First-principles data

When BaSrHfTiO6 (space group Pmmm) is calculated with vdW-DF-cx (remark: doubtful: the cell and its end members may not have kept one structure), the energy relative to the composition-weighted average of BaSrTi₂O₆ and BaSrHf₂O₆ in their Amm2 forms is 13.42 meV per atom.